{"formula": "monoclinic Sn2WNbS8", "sg": "Cm", "case": "2D slab, 2 layers", "xc": "PBE+D3(BJ)", "mean nearest-neighbour distance [Å]": 2.450, "separation of the outermost nuclei along the surface normal [Å]": 9.091, "mean interlayer d-spacing [Å]": 5.783}
{"formula": "tetragonal TaScO4", "sg": "I-4m2", "case": "(1 0 0) surface plane, 3.9 Å film", "xc": "r2SCAN", "mean nearest-neighbour distance [Å]": 1.936, "film thickness measured between the outermost atomic centers [Å]": 3.214, "minimum nearest-neighbour distance [Å]": 1.823}
{"formula": "MgO", "sg": "Fm-3m", "case": "(110) surface, 14.9 Å film", "xc": "PBEsol", "mean nearest-neighbour distance [Å]": 2.064, "film thickness measured between the outermost atomic centers [Å]": 13.33, "minimum nearest-neighbour distance [Å]": 2.007}
{"formula": "HfTiO4", "sg": "C2/m", "case": "(100) surface, 15.1 Å film", "xc": "PBEsol", "mean nearest-neighbour distance [Å]": 1.941, "film thickness measured between the outermost atomic centers [Å]": 13.50, "minimum nearest-neighbour distance [Å]": 1.877}
{"formula": "bcc Fe", "case": "(0 0 1) surface plane, 5.7 Å film", "xc": "PBE", "mean nearest-neighbour distance [Å]": 2.436, "film thickness measured between the outermost atomic centers [Å]": 4.277, "minimum nearest-neighbour distance [Å]": 2.436}
{"formula": "rhombohedral CuCoSi4", "sg": "R-3m", "case": "(11-20) surface plane, 3.9 Å film", "xc": "PBEsol", "mean nearest-neighbour distance [Å]": 2.314, "film thickness measured between the outermost atomic centers [Å]": 2.309, "minimum nearest-neighbour distance [Å]": 2.290}
{"formula": "PdNiBi2", "sg": "P-3m1", "case": "(10-10) surface, 11.0 Å film", "xc": "PBE", "mean nearest-neighbour distance [Å]": 2.703, "film thickness measured between the outermost atomic centers [Å]": 9.483, "minimum nearest-neighbour distance [Å]": 2.682}
{"formula": "tetragonal ZrTiCN", "sg": "P4/mmm", "case": "(1 1 0) surface plane, 9.0 Å film", "xc": "r2SCAN", "mean nearest-neighbour distance [Å]": 2.147, "film thickness measured between the outermost atomic centers [Å]": 6.865, "minimum nearest-neighbour distance [Å]": 2.006}
{"formula": "monoclinic ZrHfS4", "sg": "C2/m", "case": "2D slab, 1 layer", "xc": "r2SCAN+D3(BJ)", "mean nearest-neighbour distance [Å]": 2.542, "separation of the outermost nuclei along the surface normal [Å]": 2.881, "lattice parameter a [Å]": 3.652, "cell parameter along the b axis [Å]": 6.324}
{"formula": "rhombohedral AsSbSe2Te", "sg": "R3m", "case": "2D slab, 3 layers", "xc": "PBE+D3(BJ)", "mean nearest-neighbour distance [Å]": 2.778, "separation of the outermost nuclei along the surface normal [Å]": 25.65, "mean interlayer d-spacing [Å]": 9.363}
{"formula": "tetragonal MnMgGe", "sg": "P4/nmm", "case": "(0 0 1) surface plane, 12.9 Å film", "xc": "PBEsol", "mean nearest-neighbour distance [Å]": 2.556, "film thickness measured between the outermost atomic centers [Å]": 10.56, "minimum nearest-neighbour distance [Å]": 2.446}
{"formula": "AlV2C MAX phase", "sg": "P6_3/mmc", "case": "(10-10) surface plane, 12.6 Å film", "xc": "PBE", "mean nearest-neighbour distance [Å]": 2.178, "film thickness measured between the outermost atomic centers [Å]": 11.63, "minimum nearest-neighbour distance [Å]": 1.957}
{"formula": "orthorhombic MoW2Si6", "sg": "Fmmm", "case": "(1 0 0) surface plane, 4.5 Å film", "xc": "r2SCAN", "mean nearest-neighbour distance [Å]": 2.531, "film thickness measured between the outermost atomic centers [Å]": 2.689, "minimum nearest-neighbour distance [Å]": 2.447}
{"formula": "orthorhombic InCl", "sg": "Cmcm", "case": "(1 0 0) surface plane, 6.4 Å film", "xc": "r2SCAN", "mean nearest-neighbour distance [Å]": 2.744, "film thickness measured between the outermost atomic centers [Å]": 4.172, "minimum nearest-neighbour distance [Å]": 2.589}
{"formula": "B1 HfC", "case": "(1 1 0) surface plane, 6.6 Å film", "xc": "PBE", "mean nearest-neighbour distance [Å]": 2.170, "film thickness measured between the outermost atomic centers [Å]": 4.710, "minimum nearest-neighbour distance [Å]": 2.159}
{"formula": "MoWTe3S", "case": "2D slab", "xc": "PBE", "mean nearest-neighbour distance [Å]": 2.575, "separation of the outermost nuclei along the surface normal [Å]": 3.756, "lattice parameter a [Å]": 3.449, "cell parameter along the b axis [Å]": 5.965, "average bond length from S to its 3 closest atoms [Å]": 2.431, "average bond length from Te to its 3 closest atoms [Å]": 2.730}
{"formula": "orthorhombic Pt2LaGeSi", "sg": "Pmm2", "case": "(0 1 0) surface plane, 10.8 Å film", "xc": "PBEsol", "mean nearest-neighbour distance [Å]": 2.572, "film thickness measured between the outermost atomic centers [Å]": 9.211, "minimum nearest-neighbour distance [Å]": 2.396}
{"formula": "rutile TiO2", "sg": "P4_2/mnm", "case": "(1 0 0) surface plane, 4.6 Å film", "xc": "PBEsol", "mean nearest-neighbour distance [Å]": 1.814, "film thickness measured between the outermost atomic centers [Å]": 4.086, "minimum nearest-neighbour distance [Å]": 1.804}
{"formula": "orthorhombic AlIn3Pt2", "sg": "Cmmm", "case": "(0 1 0) surface plane, 12.5 Å film", "xc": "PBEsol", "mean nearest-neighbour distance [Å]": 2.620, "film thickness measured between the outermost atomic centers [Å]": 11.66, "minimum nearest-neighbour distance [Å]": 2.535}
{"formula": "rock salt ScN", "case": "(1 1 0) surface plane, 11.2 Å film", "xc": "PBE", "mean nearest-neighbour distance [Å]": 2.174, "film thickness measured between the outermost atomic centers [Å]": 9.389, "minimum nearest-neighbour distance [Å]": 2.118}
{"formula": "rhombohedral Al2AsSb", "sg": "R3m", "case": "(11-20) surface plane, 4.2 Å film", "xc": "PBE", "mean nearest-neighbour distance [Å]": 2.483, "film thickness measured between the outermost atomic centers [Å]": 2.934, "minimum nearest-neighbour distance [Å]": 2.420}
{"formula": "rhombohedral HfSnO3", "sg": "R-3", "case": "2D slab, 2 layers", "xc": "r2SCAN+rVV10", "mean nearest-neighbour distance [Å]": 2.087, "separation of the outermost nuclei along the surface normal [Å]": 11.25, "mean interlayer d-spacing [Å]": 6.837}
{"formula": "monoclinic W2S3Se", "sg": "Pm", "case": "2D slab, 3 layers", "xc": "PBE+D3(BJ)", "mean nearest-neighbour distance [Å]": 2.428, "separation of the outermost nuclei along the surface normal [Å]": 15.64, "mean interlayer d-spacing [Å]": 6.165}
{"formula": "hexagonal NbTaSc2N4", "sg": "P-6m2", "case": "(11-20) surface plane, 4.6 Å film", "xc": "PBE", "mean nearest-neighbour distance [Å]": 2.026, "film thickness measured between the outermost atomic centers [Å]": 3.091, "minimum nearest-neighbour distance [Å]": 1.934}